β-Ga2O3 (C2/m), Be on Ga's site next to Zr on Ga's site, charge +1, spin 1/2, on the Ga site with 4 O at a mean 1.84 Å and the Ga site with 6 O at a mean 2.00 Å, about C1 symmetry, nucleus: O with 1 Be at 1.61 Å and 2 Ga at 1.83 to 1.95 Å, 2.67 Å from the atom with the most spin by DD-PBE0 on HSE06 geometries → ¹⁷O hyperfine coupling (Axx + Ayy + Azz)/3 -2.62 MHz, uniaxial hyperfine constant b of the oxygen-17 nucleus (A∥ = a + 2b) -3.68 MHz, ¹⁷O CQ 5.53 MHz, atomic spin population (Voronoi partitioning) 0.019 electrons